Formula, Space group, System, Functional, Orientationally averaged effective hole mass (harmonic average) [m_0], Energy difference ΔE with respect to the unstrained lattice [meV atom⁻¹], Average in-plane stress (σ_xx + σ_yy)/2 (tensile > 0) [GPa]
BN, F-43m, +0.5% biaxial strain in the (111) plane, PW91, 0.527, 0.866, 5.050